La2Ba2CuO6 (lanthanum barium copper oxide) in I4/mmm, tetragonal, in the Tl2Ba2CuO6 lattice | DFT-PBE | density of states within about 0.4 eV of the Fermi level 0.130 states/eV per atom
Pt-Tl-Pb compound Pt5TlPb in P4/mmm, tetragonal | DFT-PBEsol | density of states within about 0.2 eV of the Fermi level 0.459 states/eV per atom
ordered PdGe0.5Si0.5 in P2_1, monoclinic, biaxial ε∥ = +3%, (100) plane | PET-OMAD-S (machine-learned potential) | volume 15.0 Å³/atom
ordered Ga0.5Al0.5Sb in P3m1, trigonal | HSE06@PBE | calculated band gap 0.84 eV
ordered Mg0.75Hg0.25Se in Pm, monoclinic | PET-OMat-S+D3(BJ) (machine-learned potential) | formation energy -0.95 eV/atom
Ti8C5 (titanium carbide) in R-3m, rhombohedral, biaxial ε∥ = +1%, (11-20) plane | PET-OMat-S (machine-learned potential) | volume 12.6 Å³/atom
Ir2CoAl3 in C2/m, -1.2% uniaxial strain along [010] | DFT-PBEsol | volume 12.7 Å³/atom
BSbO4 in I41/amd | DFT-PBEsol | lowest optical phonon at the zone centre (negative if imaginary) 132.0 cm⁻¹ | mean electronic relative permittivity 4.556 | long-wavelength refractive index (mean over directions) 2.135 | birefringence (extraordinary less ordinary index) -0.051
Ba2BiTaO6 in R-3, +2.4% biaxial strain in the (10-10) plane | DFT-PBE (remark: doubtful: the cells may differ in a second way, such as a distortion that only some of them made, so their differences needn't come from the stated change) | energy relative to the unstrained cell 7.177 meV/atom | mean in-plane stress, positive in tension 3.752 GPa
YScAlN3 (yttrium scandium aluminum nitride) in P3m1, trigonal | r2SCAN0 | calculated smallest direct gap 3.621 eV
B2 CoFe, pressurized to 5 GPa | DFT-PBE | magnetic moment 2.25 μB/atom [lab value: CoFe (CuZn type, Pm-3m) at ambient pressure: saturation moment per atom 2.35 μB (0 K, ordered state)]
MnWO4 in P2/c, +4.5% biaxial strain in the (100) plane | DFT-PBEsol | hole mass (harmonic mean over directions) 1.053 m_e | largest spin moment on one atom 4.273 μB | energy relative to the unstrained cell 29.87 meV/atom | mean in-plane stress, positive in tension 9.475 GPa [lab value: unstrained MnWO4 (P2/c): ordered moment 4.42 μB (for Mn)]
double perovskite Ba2MgWO6 in Fm-3m, cubic, biaxial ε∥ = -0.8%, (001) plane | DFT-PBEsol | energy relative to the unstrained cell 1.481 meV/atom | mean in-plane stress, positive in tension -2.023 GPa
Cs2SnCdI6 (cesium tin cadmium iodide) in P4/m, tetragonal, biaxial ε∥ = +0.75%, (100) plane | HSE06@PBE | calculated band gap 1.21 eV
ordered Ge0.25Si0.75 in P2/m, monoclinic, uniaxially strained by +0.5% along [100] | Tersoff (force field) | volume 20.7 Å³/atom
ordered BiTe0.5Se0.5 in P3m1, trigonal | PBE+D3(BJ) | lattice constant a 4.319 Å | lattice constant c 23.13 Å | density 8.329 g/cm³ | mean distance to the nearest neighbour 3.016 Å | shortest distance from Bi to its first shell of neighbours 2.907 Å | longest distance from Bi to its first shell of neighbours 3.392 Å